Compound  System  Theory  Result
the reactant complex of the gas-phase protolysis Pt(CH3)2(cod) + H2O2 → Pt(CH3)(OOH)(cod) + CH4  singlet; cod: 1,5-cyclooctadiene  ωB97X-D3(BJ)  H–C distance (bond formed in the reaction) 2.73 angstrom; H-C Mayer bond order (bond formed by the reaction) 0.00
reactant complex of the gas-phase protolysis Al(CH3CH(CH3)O)(CH3)2 + N2H4 → Al(CH3CH(CH3)O)(NH2NH)(CH3) + CH4  singlet  ωB97X-D3(BJ)  H–C distance (bond formed in the reaction) 3.04 angstrom; H-C Mayer bond order (bond formed by the reaction) 0.00
product complex of the gas-phase protolysis Cu(P(CH3)3)Cp + HI → Cu(P(CH3)3)I + CpH  singlet  ωB97X-D3(BJ)  H–C distance (bond formed in the reaction) 1.10 angstrom; H-C Mayer bond order (bond formed by the reaction) 0.92
transition state of the gas-phase protolysis Ir(cod)Cp + HI → Ir(cod)I + CpH  singlet path; cod: 1,5-cyclooctadiene  ωB97X-D3(BJ)  H-C distance (forming bond) 1.17 angstrom; Mayer bond order of the developing hydrogen–carbon bond 0.72
transition state of the gas-phase protolysis Pt(CH3)2(NH2)Cp + NH3 → Pt(CH3)(NH2)2Cp + CH4  singlet path  ωB97X-D3(BJ)  H-C distance (forming bond) 1.35 angstrom; Mayer bond order of the developing hydrogen–carbon bond 0.53
transition state of the gas-phase reaction Ru(cyclo[CHCHCHCHN])(EtCp) + C6H5OH → Ru(OC6H5)(cyclo[CHCHCHCHN]) + EtCpH  singlet path; second reactant: a molecular model of a phenolic hydroxyl; surface modeled: an oxidised carbon mask, or a resist; EtCpH: 1-ethylcyclopentadiene  ωB97X-D3(BJ)  H-C distance (forming bond) 1.34 angstrom; Mayer bond order of the developing hydrogen–carbon bond 0.52
gas-phase protonolysis TS for Al(C2H5)2(CH3O) + CH3OH → Al(C2H5)(CH3O)2 + C2H6  singlet path  ωB97X-D3(BJ)  H-C distance (forming bond) 1.50 angstrom; Mayer bond order of the developing hydrogen–carbon bond 0.33
product complex of the gas-phase silylation Ir(cod)Cp + SiH4 → Ir(SiH3)(cod) + CpH  singlet; cod: 1,5-cyclooctadiene  ωB97X-D3(BJ)  H–C distance (bond formed in the reaction) 1.10 angstrom; H-C Mayer bond order (bond formed by the reaction) 0.95
transition state of the gas-phase protolysis Ti(CH3)2Cp2 + HI → Ti(CH3)2CpI + CpH  singlet path, step 1 of 2  ωB97X-D3(BJ)  H–C distance (bond formed in the reaction) 1.26 angstrom; H-C Mayer bond order (bond formed by the reaction) 0.52
the product complex of the gas-phase silylation ScCp2Cl + SiH4 → Sc(SiH3)CpCl + CpH  singlet  ωB97X-D3(BJ)  H–C distance (bond formed in the reaction) 1.10 angstrom; H-C Mayer bond order (bond formed by the reaction) 0.89
the transition state of the gas-phase protolysis Al(CH3)ClI + HI → AlClI2 + CH4  singlet path  ωB97X-D3(BJ)  H-C distance (forming bond) 1.67 angstrom; Mayer bond order of the developing hydrogen–carbon bond 0.18
reactant complex of the gas-phase reaction Hf(MeCp)2(CH3)2 + SiF(OH)(OSiH3)2 → Hf(OSiF(OSiH3)2)(MeCp)(CH3)2 + MeCpH  singlet; second reactant: a molecular model of a silanol beside a fluoride; surface modeled: silica; MeCpH: 1-methylcyclopentadiene  ωB97X-D3(BJ)  H–C distance (bond formed in the reaction) 2.41 angstrom; H-C Mayer bond order (bond formed by the reaction) 0.02
the transition state of the gas-phase protolysis Pt(CH3)3Cp + N2H4 → Pt(NH2NH)(CH3)3 + CpH  singlet path  ωB97X-D3(BJ)  H-C distance (forming bond) 1.32 angstrom; Mayer bond order of the developing hydrogen–carbon bond 0.58